With r2SCAN molecular dynamics, we obtain for the recoil ejection of GeCl2 from the surface of surface formed when 12.5 Cl atoms per nm² are added to clean Ge(100) with p(2×2) dimer buckling (T = 0 K, supercell area 1.28 nm², one trajectory following a 3.313 eV outward normal recoil of the whole GeCl2 species, with its Ge atom 1.46 Å deeper than the topmost atom and 2 Ge–Ge bonds to the surface) a gain in potential energy (at 24.79 fs) of 0.57 eV, a gain in potential energy (at 56.02 fs) of 1.41 eV, a gain in potential energy (at 96.21 fs) of 2.09 eV, a gain in potential energy (at 149.79 fs) of 2.31 eV, a gain in potential energy (at 216.77 fs) of 2.62 eV and a gain in potential energy (at 297.15 fs) of 2.67 eV.